Computed values

crystal, case, theory, remark, Si 2p core-level shift relative to the mean binding energy inside defect-free Si [eV], initial-state Si 2p CLS vs. the mean line of the defect-free Si interior [eV], final-state component of the Si 2p CLS (vs. defect-free Si interior average) [eV]
(001)Si/SiO2 structure, Si atom (bonded to 2 O at 1.62 to 1.63 Å and 2 Si at 2.40 to 2.43 Å; 1.4 Å from the defect's centre; 0.1 Å into the amorphous SiO2 from the interface) at an O vacancy (charge 0; 1.4 Å into the amorphous SiO2 from the interface) in a stack, PBEsol ΔSCF on HSE06 geometries, atoms' shifts narrowly missed their lab check; one small model of the interface; the frozen core made Si's shifts 12% too large in test molecules; includes this model's interface dipole, 1.70, 0.85, 0.85